{"compound": "La₃Th", "space_group": "Pm3̄m", "method": "r²SCAN", "volume [Å3/atom]": 35}
{"compound": "Ba₂CdTaO₆(110) surface", "space_group": "Fm3̄m", "method": "r2SCAN+rVV10", "surface formation energy [J m-2]": 1.1}
{"compound": "BeAl2SiN4", "space_group": "I-4", "system": "temperature: 300, grain: 20, mass of: Be, mass: 27.0", "method": "Boltzmann equation in r2SCAN, with Be's mass set to 27", "κ_l,avg (300 K, BTE, r2SCAN, mass of one element modified) [W/m·K]": 82.15, "maximum directional κ_L at 300 K from the r2SCAN phonon Boltzmann transport equation with one element's mass modified [W/m·K]": 84.82, "minimum over directions of the lattice thermal conductivity κ_l at 300 K from r2SCAN Boltzmann transport with mass substitution on one element [W/m·K]": 76.81, "ratio of κ_ph along the most conductive direction to that along the least conductive at 300 K with one element assigned a different mass (Boltzmann transport, r²SCAN meta-GGA)": 1.10, "κ_lat (avg., isotopically pure, 300 K, r2SCAN-BTE, mass of one element modified) [W/m·K]": 82.55, "average phonon linewidth-to-frequency ratio at 300 K from the r2SCAN Boltzmann transport equation with the mass of one element modified [%]": 0.30}
{"compound": "In₄ON₃", "space_group": "I4̄2m", "method": "r2SCAN+rVV10", "ΔH_f [eV atom⁻¹]": -0.4}
{"compound": "AgZnAuSiTe₄", "space_group": "I4̄", "method": "HSE06+D3", "theoretical E_g^dir [eV]": 1.35, "ρ_calc [g cm⁻³]": 6.71, "decomposition energy ΔE_d (compound minus competing phases) [meV per atom]": 29}
{"compound": "NiO₂", "space_group": "C2/m", "method": "r2SCAN+U+rVV10", "B_0 [GPa]": 203}
{"compound": "Zn2Ni3O8", "space_group": "C2/m", "method": "Boltzmann transport with scattering in proportion to the density of states (r2SCAN's bands fitted to HSE06's, with spin-orbit coupling)", "S (n-type, 10²¹ cm⁻³, 600 K, 1/τ ∝ DOS) [uV/K]": -81, "p-type Seebeck coefficient S (p = 10²¹ cm⁻³, T = 600 K, τ⁻¹ ∝ DOS) [uV/K]": 177}
{"compound": "Ag₃Ge₅As₆", "space_group": "I4̄3m", "method": "HSE06", "volume [Å3/atom]": 22}
{"compound": "Be₂Ta₃N₄", "space_group": "P6₃/mmc", "method": "r²SCAN", "volume [Å3/atom]": 9}
{"compound": "Ni₄SiP₇(32̄1̄2) surface", "space_group": "R3", "system": "no spin", "method": "r²SCAN", "surface formation energy [J m-2]": 1.3}
{"compound": "B₂CS", "space_group": "I4̄2d", "method": "r²SCAN", "lattice contribution to the c-axis thermal conductivity at 300 K from Boltzmann transport theory at the r2SCAN level [W/m·K]": 146.69}
{"compound": "Sn₇Te₂Cl₁₀", "space_group": "P1", "method": "HSE06", "theoretical bandgap [eV]": 1.8}
{"compound": "MgBeSe₂", "space_group": "Pna2₁", "method": "HSE06", "theoretical bandgap [eV]": 4.2}
{"compound": "W₅Si₃Te₃Se₇S₆", "space_group": "Pm", "method": "HSE06", "theoretical E_g^dir [eV]": 1.83, "theoretical SOC-corrected band gap [eV]": 1.44}
{"compound": "CuMoO₂", "space_group": "R3̄m", "method": "r2SCAN+U", "net magnetization [μB per atom]": 0.0}
{"compound": "AgScO₂", "space_group": "Pna2₁", "method": "r²SCAN", "theoretical E_g^dir [eV]": 1.72}
{"compound": "Be₂NiO₃", "space_group": "P4₂/mmc", "method": "r²SCAN", "ρ_calc [g cm⁻³]": 4.45, "E_coh [eV atom⁻¹]": 5.77}
{"compound": "Li₄IrN₂", "space_group": "P6₃/mmc", "method": "r²SCAN", "decomposition energy ΔE_d (compound minus competing phases) [meV per atom]": 106, "D(E_F) [per eV per atom]": 0.28}
{"compound": "Ni17O24", "space_group": "P2/m", "method": "r2SCAN+U", "volume [Å3/atom]": 10}
{"compound": "KBaP", "space_group": "Pnma", "method": "r2SCAN+rVV10", "volume [Å3/atom]": 33}
{"compound": "Zr₃N₂(011̄8) surface", "space_group": "R3̄m", "method": "PBEsol", "WF [eV]": 2.9}
{"compound": "CdGe₂I₆", "space_group": "R3̄", "method": "r2SCAN+rVV10, without spin-orbit coupling, over all directions", "electron band mass [mₑ]": 0.67}
{"compound": "TiPt₇BeSi", "space_group": "I4mm", "method": "r²SCAN", "ΔH_f [eV atom⁻¹]": -0.8}
{"compound": "ZrNbS₄", "space_group": "P3̄m1", "method": "r2SCAN+rVV10", "remark": "the magnetic order is undecided", "max. atomic moment [Bohr magnetons]": 0.38, "magnetisation μ_0M [T]": 0.05, "absolute DOS spin polarization at E_F [%]": 13, "min(E_non-FM) − E_FM [meV per magnetic atom]": 0.0}